HSE06+D3(BJ) gives 2H-NbS2 (P63/mmc) (remark: doubtful: the cells may differ in a second way, such as a distortion that only some of them made, so their differences needn't come from the stated change) a density of electronic states g(E) within roughly 0.4 eV on either side of the Fermi level of 0.613 states/eV per atom.
rVV10 predicts that a magnesium-on-tantalum substitution (Mg$_{\mathrm{Ta}}$) in 2H-tantalum diselenide (P6$_3$/mmc) (1 out of 8) (remark: doubtful: the cell may not be fully relaxed) has a density of electronic states g(E) within roughly 0.4 eV on either side of the Fermi level of 0.613 states/eV per atom.